| formula | space group | method | ΔH_f [eV per atom] | experiment |
|---|---|---|---|---|
| FeLi₃Sb₂ | I4̄2d, tetragonal | r2SCAN | -0.40 | - |
| ZnThSnBr8 | P222 | optB86b-vdW | -1.19 | - |
| Ca₂MnO₃ | C2/c, monoclinic | r2SCAN+U | -2.83 | - |
| C₆NaSn | P3̄m1, trigonal | r2SCAN+rVV10 | -0.05 | - |
| FLi₄MnO₄ | I4̄, tetragonal | HSE06 | -2.06 | - |
| Fe₂O₅Rb₂ | C2/m, monoclinic | r2SCAN+U | -1.48 | - |
| Ni₂SiTa₄Ti₂ | I4/mcm, tetragonal | r2SCAN | -0.38 | - |
| Be₂Cs₃F₈Na | P3̄m1, trigonal | r2SCAN | -3.29 | - |
| Gd₃Ge₄Ta₄ | I4/mmm, tetragonal | r2SCAN | -0.64 | - |
| Li₂Mn₃O₁₂Sb₂ | R3̄, rhombohedral | r2SCAN | -1.83 | - |
| monoclinic CuMnO₂ | - | r2SCAN+U+rVV10 | -1.49 | - |
| Li₄Na₂S₃ | P4/nmm, tetragonal | r2SCAN+rVV10 | -1.44 | - |
| gold cyanide (AuCN) | P6mm, hexagonal | r2SCAN | 0.35 | - |
| Al₂BaSe₄ | Ama2, orthorhombic | r2SCAN+rVV10 | -1.50 | - |
| IrOF3 | Cc | r2SCAN | -1.31 | - |
| As2S3IBr2 | P1 | r2SCAN+D4 | -0.10 | - |
| AlC₂NaO₆ | R3̄c, rhombohedral | r2SCAN | -2.08 | - |
| bismuth oxide iodate (BiO(IO₃)) | P2₁, monoclinic | HSE06 | -0.56 | - |
| Cs3Bi | Cmcm | PBE | -0.22 | - |
| CoCuScZr | F4̄3m, cubic | PBE | -0.26 | - |
| Ti5Nb | P-62m | r2SCAN | 0.07 | - |
| BaCl₆Cs₂Eu | R3, rhombohedral | PBE | -2.32 | - |
| lithium chloride monoammoniate (Li(NH₃)Cl) | Cmc2₁, orthorhombic | r2SCAN+rVV10 | -0.97 | Li(NH3)Cl (phase not stated): formation enthalpy -121.1 kcal/mol (single crystal) |
| Ca4FeO5 | R-3m | r2SCAN+U | -2.90 | - |
| Nb₃Zr | Fm3̄m, cubic | PBE | 0.08 | - |
| FeO₆Ru₂ | P4₂/mnm, tetragonal | r2SCAN | -1.29 | - |
| Li₆O₄Zn | P4₂/nmc, tetragonal | r2SCAN | -1.94 | - |
| P₄Rb₂SiZn₃ | C222, orthorhombic | LAK | -0.50 | - |
| PtSc₄Si | P2₁/m, monoclinic | r2SCAN | -0.84 | - |
| CsIrO₈P₂ | C2/m, monoclinic | HSE06 | -1.79 | - |
| As₃PSc₅ | P6₃/mcm, hexagonal | r2SCAN | -1.31 | - |
| Cs₅Ga₃S₁₀Sc₂ | C2/c, monoclinic | HSE06 | -1.44 | - |